Simulation summary

We ran PBE+SOC on ordered K0.5Rb0.5Au (space group Fm-3m, cubic) and found that its theoretical smallest valence-to-conduction band gap at the same k-point is 1.383 eV.

We ran HSE06@PBE on Cl2 O1 Sr2 (space group Cmmm, orthorhombic) (at 3 GPa) and found that its theoretical smallest valence-to-conduction band gap at the same k-point is 5.441 eV.

When S4 Se4 Sn3 Zr1 (space group P3m1, trigonal) ((0001) in-plane biaxial strain of +1.2%) is calculated with PBE+D3(BJ), the theoretical smallest valence-to-conduction band gap at the same k-point is 0.803 eV.

When anatase TiO2 (space group I41/amd) (+2% biaxial strain in the (001) plane, other dimensions held) is calculated with DFT-PBE, the theoretical smallest valence-to-conduction band gap at the same k-point is 2.264 eV. Measurements on unstrained TiO2 (anatase, I41/amd) find a smallest direct gap of 3.5 eV.